Compound & Symmetry & System & Method & Remark & ΔE_sub [eV] \\
\hline
Ba2HfNbO6 & I4/mmm, No. 139 & P(O) defect, 1 out of 18 & PBEsol & - & 6.1 \\
HfN4O6Ti5 & Cm, No. 8 & Ge(Ti) defect (site 2 of 5), 1 out of 15 & optPBE-vdW & doubtful: it includes the strain energy of another functional's geometry & 4.9 \\
hexagonal zirconium monoxide & P-62m, No. 189 & Re(Zr) defect (3-fold site), 1 out of 18 & vdW-DF-cx & doubtful: it includes the strain energy of another functional's geometry & 5.6 \\
At3In & C2/m, No. 12 & Mg(In) defect, 1 out of 8 & r2SCAN+D3(BJ) & - & -0.5 \\
fluorite-type PtAl2 & Fm-3m & W substituting for Pt, 1 in 8 & LDA & doubtful: it includes the strain energy of another functional's geometry & 5.0 \\
Ti3Ni4Si4 & C2/m & Mn substituting for Ti (6-fold site), 1 in 9 & r2SCAN & - & 1.5 \\
stannite CCdTS & - & Mo(Sn) defect, 1 out of 5 & PET-OMat-S (machine-learned potential) & - & 0.7 \\
AsInRb & C2/m, No. 12 & Si(In) defect, 1 out of 12 & LDA & doubtful: it includes the strain energy of another functional's geometry & 1.0 \\
TaNbSi2P2 & P4mm & S substituting for P (next to 4 Nb, 4 P and 1 Ta), 1 in 16 & HSE06 & - & 0.0 \\
Cd5MgSeTe5 & Pm, No. 6 & P(Te) defect (site 1 of 5), 1 out of 10 & HSE06 & doubtful: the run may have ended in a false, metastable or unconverged electronic or spin state & 2.1 \\
Cu7Si & Fm-3m, No. 225 & Ga(Si) defect, 1 out of 4 & PET-OMAD-S (machine-learned potential) & - & 0.1 \\
tin ditelluride & P63mc, No. 186 & S(Te) defect (site 1 of 2), 1 out of 16 & MACE-MPA-0 (machine-learned potential) & doubtful: it includes the strain energy of another functional's geometry & -0.1 \\